Computed values

Compound & Space group & System & Method & Remark & Result \\
\hline
BInP$_{2}$ & Pmc2$_{1}$ & - & DFT (r2SCAN) & - & volume 18 A^3/atom \\
laitakarite (Bi$_{4}$Se$_{3}$) & - & uniaxial [1-100] strain of -4.5% & SCAN+rVV10 & - & ΔE vs. the undeformed cell 8.435 meV per atom; σ$_{uniaxial}$ (tensile > 0) -2.006 GPa \\
Nb$_{2}$Te & P4/nmm & - & HSE06+D3(BJ) & - & calculated E$_{gap}$ 0.0 eV \\
CuPt$_{2}$Ti & I4/mmm & - & DFT (PBEsol) & - & volume 14 A^3/atom \\
K$_{2}$Mg$_{2}$PSb & P4mm & - & DFT (PBEsol) & - & E$_{f}$ -0.6 eV atom⁻¹ \\
SnMoS4 & Cm & - & HISS+SOC & - & calculated E$_{gap}$ 0.0 eV \\
CrMn$_{2}$Ni & Fm-3m & (001) plane strained biaxially by +3.6%, remaining dimensions unchanged & DFT (r2SCAN) & - & net magnetization 3.0 μB/atom \\
6H-carborundum & - & (11-20) in-plane biaxial strain of +1% & Vashishta (force field) & - & ΔE vs. the undeformed cell 2.905 meV per atom; avg. in-plane stress (+ = tension) 4.412 GPa \\
B4 magnesium selenide & - & (0001) plane strained biaxially by +2%, remaining dimensions unchanged & DFT (PBEsol) & - & static dielectric constant κ 8 \\
ZrNb2W3 & P4/mmm & - & PBEsol+DMFT & - & largest screened d-shell local moment in the paramagnetic phase 0.078 μB; largest instantaneous d-shell moment m$_{inst}$ 1.700 μB; effective mass enhancement 1.019 \\
C40 tantalum digermanide & - & [0001]–[1-100] shear strain: +0.75% & MACE-MPA-0 (machine-learned potential) & without LO-TO splitting & highest Γ-point phonon frequency 238 cm^-1 \\
B$_{2}$NP & P3m1 & (10-10) in-plane biaxial strain of +2% & DFT (PBEsol) & doubtful: the gap is so narrow that the bands may be crossed or inverted & calculated E$_{gap}$ 0.0 eV \\
ordered Ba$_{0.8}$Ca$_{0.2}$Se & R-3m & - & optB88-vdW & - & Θ$_{D}$ (elastic) 230.1 K \\
GeInN$_{2}$Zr$_{4}$ & P-6m2 & - & DFT (PBEsol) & without LO-TO splitting & highest Γ-point phonon frequency 532 cm^-1 \\
ordered Ge$_{0.5}$Si$_{5.5}$C & R3m & uniaxial [0001] strain of -0.8% & SevenNet-0 (machine-learned potential) & - & min. optical phonon freq. at Γ (imag. as negative) 52.58 cm^-1 \\
Al$_{5}$CuRh$_{4}$ & P-6m2 & - & LDA (VWN) & - & DOS within ~0.2 eV of E$_{F}$ 0.604 states/eV per atom \\
ordered Cd$_{0.4}$Zn$_{0.6}$Se & R3m & cell parameters taken from Cd$_{2}$Zn$_{3}$S$_{5}$ & DFT-LDA & - & calculated minimum direct energy gap 0.812 eV \\
W$_{2}$N (ditungsten nitride) & P6$_{3}$/mmc & (10-10) plane strained biaxially by +4.5%, remaining dimensions unchanged & hybrid DFT (HSE06) & - & min. optical phonon freq. at Γ (imag. as negative) 48.06 cm^-1 \\
CaLaS2 & P4/mmm & - & PET-MAD-S 1.6 (machine-learned potential) & - & C$_{44}$ 28.58 GPa; ν$_{VRH}$ 0.273; aggregate compressional wave velocity V$_{P}$ 5.599 km/s; polycrystalline shear wave velocity 3.127 km/s; Θ$_{D}$ (elastic) 356.6 K \\
PbZnSSe & P3m1 & - & TM & - & m$_{e}$* 0.20 mₑ \\
In4BAs5 & R3m & - & DFT (r2SCAN) & - & DOS within ~0.2 eV of E$_{F}$ 0.040 states/eV per atom \\
Pd$_{3}$Zn & Pm-3m & - & HSE12 & - & DOS within ~0.2 eV of E$_{F}$ 0.664 states/eV per atom; mean magnitude of the group velocity on the Fermi surface 5.018 10⁵ m/s \\
AlIn$_{5}$N$_{6}$ & R3 & - & PET-OMAD-S (machine-learned potential) & - & B$_{0}$ 140 GPa \\
Br$_{4}$I$_{2}$InMgTl & C2 & cell parameters taken from TlCdInI$_{2}$Br$_{4}$ & DFT (r2SCAN) & without LO-TO splitting & highest Γ-point phonon frequency 220 cm^-1 \\
AlCTaZr & P-6m2 & - & DFT (PBEsol) & - & DOS within ~0.2 eV of E$_{F}$ 0.374 states/eV per atom; G$_{VRH}$ 109.6 GPa; Young's modulus E in the Hill approximation 270.0 GPa; C$_{11}$ 313.2 GPa; C$_{12}$ 95.87 GPa; C$_{13}$ 105.2 GPa \\
S$_{2}$Se$_{5}$TeZr$_{4}$ & P3m1 & - & r2SCAN+rVV10 & without LO-TO splitting & highest Γ-point phonon frequency 311 cm^-1 \\
CuRuZr$_{4}$ & Cmmm & (100) in-plane biaxial strain of -1% & DFT (r2SCAN) & - & unit cell dimension a 4.674 angstrom; b lattice parameter 10.65 angstrom; length of lattice vector c 4.576 angstrom; ρ 7.717 g/cc; mean NN distance 2.806 angstrom; minimum first-shell coordination distance d$_{min}$ of Zr 2.801 angstrom \\
AuPd4 & I4/mmm & - & PET-MAD-S 1.6 (machine-learned potential) & - & E$_{f}$ 0.0 eV atom⁻¹ \\
Ba$_{2}$LaO$_{6}$Ru & P-1 & (100) in-plane biaxial strain of +1% & MACE-MPA-0+D3(BJ) (machine-learned potential) & not the ground state & min. optical phonon freq. at Γ (imag. as negative) 48.75 cm^-1 \\
CaF$_{2}$ (calcium difluoride) & P4$_{2}$/mnm & - & PBEsol+D3 & - & energy relative to the fluorite phase 114.8 meV per atom \\
Al$_{2}$O$_{3}$S$_{5}$W$_{2}$ & P1 & - & DFT (PBEsol) & - & E$_{f}$ -1.2 eV atom⁻¹ \\
HfNiPtZn & F-43m & (111) in-plane biaxial strain of +1% & WC & - & calculated E$_{gap}$ 0.0 eV \\